Crystal & Case & Functional & Remark & Result \\
\hline
zinc-doped wurtzite BeO (25% of cation sites) & stress-free, one quasi-random Be36Zn12O48 cell, uniform polarization reversal through the layered hexagonal structure & HSE06 on r²SCAN+rVV10 geometries & - & calculated bandgap energy (at the transition state) 5.33 eV \\
V_N+H near the h-BN/1L-MoS$_2$ interface & 1.8 Å into the h-BN from interface 1 & HSE06+D3(BJ) & one site in one model; includes a wider rearrangement of the stack; not checked against measurements & binding energy (positive if bound) relative to interstitial H 3.6 Å into the h-BN (Fermi level at the VBM of monolayer MoS2) 0.00 eV \\